crystal & theory & work of separation [J/m²] & shortest nearest-neighbour distance across the interface [angstrom] & interface dipole Δ [eV] \\
\hline
cubic magnesium germanide (111) covered by cubic barium oxide (100) & r2SCAN+rVV10 & 0.994 & 2.00 & -2.24 \\